Simulation summary

When MgPd9In2 (#123) is calculated with r2SCAN meta-GGA, the bulk modulus is 154 GPa. When La2Pt2O5 (P42/m) is calculated with r2SCAN meta-GGA, the bulk modulus is 149 GPa.